DFT results

With ωB97M-V without VV10//ωB97X-D3(BJ), we obtain for gaseous NiHI (name: hydridoiodonickel) a dipole moment of 2.15 D.

With RPBE//rev-vdW-DF2, we obtain for Br loss from SiBr2I2* to give SiBrI2* and Br* on Si-terminated C49-TiSi2(021) (a axis shortest, b axis longest) (remark: the path may rise further; only an estimate, as no saddle converged; the reactant is unbound in this method, so this means little) an activation barrier from the adsorbed reactant of 0.22 eV.